First-principles data

## SrCaBi2 [P4/mmm]
r2SCAN+rVV10 results
DOS at the Fermi level: 0.34 per eV per atom